First-principles data

When BiSbTe₃ (P2/m) is calculated with PBEsol+D3(BJ) (remark: doubtful: it includes the strain energy of another functional's geometry), the formation energy from the elements is -0.14 eV/atom.

We ran MACE-MPA-0 (machine-learned potential) on Mo3CrN4 (P-6m2) and found that its formation energy from the elements is -0.41 eV/atom.

When AlIn₃N₄ (Pm) is calculated with PET-MAD-S 1.6 (machine-learned potential), the formation energy from the elements is -0.44 eV/atom.

When B32 LiZn is calculated with PBE, the formation energy from the elements is -0.21 eV/atom.

When Au₂Br₃Cs₂I₃ (Fmm2) is calculated with PBE, the formation energy from the elements is -0.93 eV/atom.

We ran LDA on Fe2CoNi (Imm2) (remark: doubtful: it includes the strain energy of another functional's geometry) and found that its formation energy from the elements is 0.12 eV/atom.

We ran RPBE on AlInMg₂O₁₀P₂ (P2₁) (remark: doubtful: it includes the strain energy of another functional's geometry) and found that its formation energy from the elements is -2.31 eV/atom.

We ran MACE-MPA-0 (machine-learned potential) on a sheet of As2Se3 (remark: doubtful: it relaxed to a cell whose proportions differ from the given one's by over 8%) and found that its formation energy from the elements is -0.13 eV/atom.

We ran PBE+D3(BJ) on MoSeTe (R3m) and found that its formation energy from the elements is -0.45 eV/atom.

We ran BLYP on Ta2O5 (Cmmm) and found that its formation energy from the elements is -3.08 eV/atom. As measured, Ta2O5 (β) has a formation enthalpy of -489 kcal/mol (powder, 298.15 K, combustion bomb calorimetry).

We ran r2SCAN on a two-dimensional crystal of 1T-Se₂Ta (1L nanosheet) (remark: doubtful: it includes the strain energy of another functional's geometry) and found that its formation energy from the elements is -0.87 eV/atom.

We ran PBE+D3(BJ) on a two-dimensional crystal of NbSe₂ (P6₃/mmc) (1L nanosheet) and found that its formation energy from the elements is -0.73 eV/atom.